Calculated properties

At the LAK on r2SCAN geometries level, an O atom (bonded to 2 In and 2 Zn; 2.06 Å from the defect) at interstitial H (charge -1; as a hydroxyl; nearest metals Zn at 2.5 Å, Zn at 2.6 Å, Zn at 2.7 Å, Zn at 2.7 Å and In at 2.9 Å) in amorphous In-Zn-O with In:Zn = 1:3 (remark: such values missed their lab check; a learned potential made the glass; it may ionize in a larger cell; metals trap two of the electrons, and in HSE06 such forms are almost never as stable as charge +1; includes a lasting rearrangement of the glass) shows a ¹⁷O quadrupole coupling constant (C_Q) of -2.11 MHz.
According to LAK on r2SCAN geometries, an O atom (bonded to 1 In and 2 Ga; 2.75 Å from the defect) at an O vacancy with one H 2.6 Å away (charge -1; as H on metal; the missing O was bonded to 2 In and 1 Ga; the metals nearest to the vacant site are Ga at 1.6 Å, In at 1.9 Å, In at 2.0 Å, Ga at 3.6 Å and In at 3.7 Å) in amorphous In-Ga-O with In:Ga = 1:1 (remark: such values missed their lab check; a learned potential made the glass; metals trap two of the electrons, and in HSE06 such forms are almost never as stable as charge +1) has a ¹⁷O quadrupole coupling constant (C_Q) of 4.89 MHz.
At the DFT (r2SCAN) level, an O atom (bonded to 2 Ga and 1 Zn; 2.64 Å from the defect) at an O vacancy holding one H (charge -1; as H on metal; the missing O was bonded to 1 In, 1 Ga and 2 Zn; nearest metals Ga at 1.8 Å, Zn at 1.8 Å, In at 2.4 Å, Zn at 2.4 Å and Ga at 2.6 Å) in amorphous indium gallium zinc oxide with an atomic ratio of In:Ga:Zn = 3:2:1 (remark: such values missed their lab check; a learned potential made the glass; it may ionize in a larger cell; metals trap two of the electrons, and in HSE06 such forms are almost never as stable as charge +1) shows a ¹⁷O quadrupole coupling constant (C_Q) of 5.02 MHz and an EFG asymmetry parameter η of 0.30.
At the HSE06 on r2SCAN geometries level, an O atom (bonded to 1 In and 3 Zn at 1.95 to 2.17 Å) in amorphous In-Zn oxide (In:Zn = 1:1) (defect-free, quenched sample 6) (remark: such values missed their lab check; a learned potential made the glass) shows a ¹⁷O quadrupole coupling constant (C_Q) of 2.89 MHz.